We ran PBEsol on trigonal Co2Ga2Ge (P-3m1, trigonal) and found that its phonon-limited resistivity at 300 K is 12.4 μΩ cm.

We ran PBEsol on tetragonal TaW5Mo2 (I4/mmm, tetragonal) and found that its phonon-limited resistivity at 300 K is 4.4 μΩ cm.